{"compound": "CuMo2Al3", "space_group": "P4/mmm", "method": "r2SCAN", "cell volume per atom [Å³ per atom]": 14.8}
{"compound": "B19 MoRh", "space_group": "Pmma", "system": "+1.2% uniaxial strain along [100]", "method": "r2SCAN", "cell volume per atom [Å³ per atom]": 14.6}